Calculated properties

Calculations on a Be-on-Al substitution in α-alumina (net charge +3, off-centre Be in the optimised geometry) with HSE06 yield a d(Be–O) for the nearest O atom among the neighbours of Be and of its original site of 1.56 Å, a stretching constant k(Be–O) for the nearest O among atoms neighboring Be or its starting site of 10.6 eV/Å², an interatomic distance from Be to its 2nd nearest O among the neighbours of Be and of its original site of 1.58 Å, a longitudinal force constant between Be and the 2nd nearest of the O atoms neighboring it or its starting site of 9.2 eV/Å², a distance r(Be–O) to the 3rd nearest of the O atoms adjacent to Be or to its site before relaxation of 1.65 Å and a k_stretch(Be–O) for the 3rd closest O to Be among those adjacent to it or to its initial site of 4.9 eV/Å².